Calculations on Rb2BaCd2S4 [C2/m] (on the lattice of Cs2BaCd2S4) with r2SCAN yield a computed E_gap of 2.10 eV.
Calculations on Mg3CdHf4Ni6 [Pm] with PBEsol yield a V/N of 16.1 Å3/atom.
With r2SCAN, we obtain for RhCoCdAl [F-43m] (remark: doubtful: the cells may be in different spin or electronic states, so their differences needn't come from the stated change) a bulk modulus B of 176 GPa.
Calculations on Fe2Pt3Cu2 [C2/m] with r2SCAN yield a V/N of 13.5 Å3/atom.
With PBEsol, we obtain for Co3Pt2 [P-3m1] an electronic density of states near the Fermi level (within about 0.2 eV) of 0.958 states/eV per atom, a near-EF spin polarization of -37.61 %, a highest spin magnetic moment among all atomic sites of 1.819 μB and an orbital moment m_orb of the most strongly magnetic element of 0.090 μB.
With PBEsol, we obtain for Nb3Ru3Ga2 [R3m] (at the lattice parameters of V3Ru3Ga2) an electronic density of states near the Fermi level (within about 0.2 eV) of 0.697 states/eV per atom.
Calculations on TlGaF6 [R-3] (on the lattice of InGaF6) with HSE06 yield a computed direct band gap of 5.028 eV.
Calculations on Be2Zn3S4Te [R3m] with PET-OMAD-S (machine-learned potential) yield a lowest ω_opt(Γ) (< 0 if imaginary) of 47.47 cm⁻¹.
Calculations on TaTi2Se4Te2 [P3m1] (+2% biaxial strain in the (0001) plane, other dimensions held) with r2SCAN+D3(BJ) (remark: doubtful: the average over energy may be far from the value at the Fermi level itself, and can even change the other way) yield an electronic density of states near the Fermi level (within about 0.2 eV) of 0.742 states/eV per atom.
With PBEsol, we obtain for AgC2N3 [Pnma] (-1.5% equibiaxial strain in (001)) (remark: doubtful) an electron effective mass of 0.76 m0.
With PBEsol, we obtain for CdSn5Te6 [C2/m] (+3% equibiaxial strain in (001)) a strain-induced change in total energy of 9.635 meV/atom and an average in-plane stress (tensile positive) of 1.681 GPa.
Calculations on Sn5Ge2C3 [R3m] with PBEsol yield an electronic density of states near the Fermi level (within about 0.2 eV) of 0.221 states/eV per atom.